When Hf$_3$TiPd$_2$ [P4mm, tetragonal] is calculated with GGA-PBEsol, the near-Fermi-level density of states (DOS, window half-width ≈ 0.4 eV) is 0.697 states/eV per atom.
We ran r2SCAN+rVV10 on Ru$_2$Rh$_4$In$_5$Ga [I4mm, tetragonal] (+1% uniaxial strain along [110]) and found that its near-Fermi-level density of states (DOS, window half-width ≈ 0.4 eV) is 0.373 states/eV per atom, its energy relative to the unstrained structure is 0.785 meV per atom and its uniaxial stress (tension positive) is 1.617 GPa.
We ran r²SCAN on ordered Fe$_{3}$Al$_{0.5}$Ga$_{0.5}$Si$_{2}$ [I4/mmm] (uniaxial strain ∥ [001]: -1.5%) and found that its near-Fermi-level density of states (DOS, window half-width ≈ 0.4 eV) is 0.573 states/eV per atom, its energy relative to the unstrained structure is 2.668 meV per atom and its uniaxial stress (tension positive) is -5.445 GPa.
When TiTaMo$_3$ [Fmm2, orthorhombic] is calculated with r²SCAN, the near-Fermi-level density of states (DOS, window half-width ≈ 0.4 eV) is 0.852 states/eV per atom.
When CuInTe$_2$ [Cm, monoclinic] is calculated with r²SCAN, the near-Fermi-level density of states (DOS, window half-width ≈ 0.4 eV) is 0.122 states/eV per atom and the maximum phonon frequency at Γ (simulation cell) is 192.4 cm^-1.
We ran r²SCAN on Ta3Te4 [P63/m] and found that its near-Fermi-level density of states (DOS, window half-width ≈ 0.4 eV) is 0.373 states/eV per atom.
When WNbGeSi$_3$ [P4/mmm, tetragonal] is calculated with HSE, the near-Fermi-level density of states (DOS, window half-width ≈ 0.4 eV) is 0.197 states/eV per atom.
We ran vdW-DF3-opt1 on V$_2$Se [P4/nmm, tetragonal] and found that its near-Fermi-level density of states (DOS, window half-width ≈ 0.4 eV) is 0.800 states/eV per atom.
When ZrVCr$_4$ [F-43m, cubic] is calculated with r2SCAN+rVV10, the near-Fermi-level density of states (DOS, window half-width ≈ 0.4 eV) is 0.756 states/eV per atom and the ΔE$_{mix}$ vs. Fd-3m ZrCr$_2$ and Fd-3m VCr$_2$ is 23.82 meV per atom.
We ran WC on LuZrTi$_4$Co$_6$ [I4/mmm, tetragonal] and found that its near-Fermi-level density of states (DOS, window half-width ≈ 0.4 eV) is 1.027 states/eV per atom, its DOS spin polarization near E$_F$ is 3.33 % and its maximum local spin moment is 0.769 μB.
When NbAl2 [P6/mmm] is calculated with vdW-DF-cx, the near-Fermi-level density of states (DOS, window half-width ≈ 0.4 eV) is 0.644 states/eV per atom.
We ran LDA on Hf2TiTe3H6 [Cm] and found that its near-Fermi-level density of states (DOS, window half-width ≈ 0.4 eV) is 0.197 states/eV per atom.